Compound & Case & Theory & Remark & ¹⁷O quadrupole coupling C_Q (eQV_zz/h) [MHz] \\
\hline
amorphous form of InGaZnO4 & O atom (bonded to 3 Ga; 2.75 Å from the defect) at interstitial H (charge -1; as a hydroxyl; nearest metals Zn at 2.1 Å, Ga at 2.4 Å, In at 2.5 Å, Zn at 2.6 Å and Zn at 2.7 Å) & HSE06 on r²SCAN geometries & such values missed their lab check; a learned potential made the glass; metals trap two of the electrons, and in HSE06 such forms are almost never as stable as charge +1; includes a lasting rearrangement of the glass & 4.58 \\